Simulation summary

orthorhombic InOF (indium oxyfluoride) (Fddd, No. 70), [100], [010] shear strain component = +4.5% by DFT-PBEsol → avg. NN distance rNN 2.139 angstrom, minimum first-shell distance around F 2.126 angstrom, longest F–X distance (X = first-shell neighbor) 2.150 angstrom
RbSO2F (P21/m), +2% biaxial strain in the (001) plane, other dimensions held by DFT-PBEsol → avg. NN distance rNN 1.834 angstrom, minimum first-shell distance around S 1.478 angstrom, longest S–X distance (X = first-shell neighbor) 1.478 angstrom